Within r²SCAN, a (11-20) slab of hexagonal AcInSi (#187) is found to have a WF of 3.55 eV.

A (100) slab of tetragonal La2IrSn (#139) was studied in r²SCAN+rVV10, where its WF equals 2.60 eV.

Within r²SCAN, a (101) slab of orthorhombic CaNiGe (#62) (NSP calculation) is found to have a WF of 2.49 eV.

The (101) surface of tetragonal Mo2B (I4/mcm) was studied in GGA-PBE, where its WF equals 4.05 eV.